* ZnO (P63mc) with Pb on 6.25% of the Zn sites (2.6×10²¹ cm⁻³), periodic array of neutral dopants, at the undoped r2SCAN lattice, no spin-orbit coupling: HSE06 on r2SCAN geometries (remark: not checked against measurements) calculated center of gravity of the in-gap impurity band relative to the valence-band maximum 0.94 eV, calculated lower edge of the impurity band (IB) in the bandgap relative to E_V 0.33 eV, calculated E_top − E_VBM for the impurity band in the gap 1.16 eV, occupied fraction of the impurity-derived gap states 100 %, weight of the in-gap impurity states on the Pb site 27 %, projection of the in-gap impurity band onto the atoms adjacent to Pb 56 %
* S-doped Ge (Fd-3m, 6.8×10²⁰ cm⁻³, 1.56 at.% substitutional S), periodic neutral impurities, r2SCAN lattice of the undoped host, spin-orbit coupling neglected, conduction band minimum taken at the L point: HSE06 on r2SCAN geometries (remark: not checked against measurements; its carriers are neither clearly free nor bound) calculated center of gravity of the in-gap impurity band relative to the valence-band maximum 0.57 eV, calculated lower edge of the impurity band (IB) in the bandgap relative to E_V 0.00 eV, calculated E_top − E_VBM for the impurity band in the gap 0.76 eV, occupied fraction of the impurity-derived gap states 100 %, weight of the in-gap impurity states on the S site 9 %, projection of the in-gap impurity band onto the atoms adjacent to S 30 %
* Os-doped 2H-MoTe2 (P63/mmc) with 4.17% of Mo sites substituted (5.4×10²⁰ cm⁻³), bulk vdW solid, neutral dopant array, undoped-host lattice parameters from r2SCAN+rVV10, site point group mm2, SOC off: TASK on r2SCAN+rVV10 geometries (remark: not checked against measurements) calculated center of gravity of the in-gap impurity band relative to the valence-band maximum 0.42 eV, calculated lower edge of the impurity band (IB) in the bandgap relative to E_V 0.30 eV, calculated E_top − E_VBM for the impurity band in the gap 0.49 eV, occupied fraction of the impurity-derived gap states 100 %, weight of the in-gap impurity states on the Os site 16 %, projection of the in-gap impurity band onto the atoms adjacent to Os 8 %